DFT results

| Compound | System | Theory | Remark | E$_a$ [eV] | Reaction energy with products at infinite separation [eV] |
|---|---|---|---|---|---|
| amorphous Ta$_2$O$_5$ with 4.7 OH/nm² | reaction C5H13O2Si* + H* → C3H8 + C2H6O2Si* at a full inhibitor layer of trimethoxy(propyl)silane (bound by Si(nPr)(OMe)3 + H* → SiC5H13O2* + CH4O; 1.6 per nm²), A = 1.27 nm² per cell | HSE06-D3(BJ)//r²SCAN+rVV10 | r2SCAN+rVV10 missed its lab check on layers' densities and losses; one patch of a glass that a learned potential made; the slab has a lower form | 1.94 | 0.62 |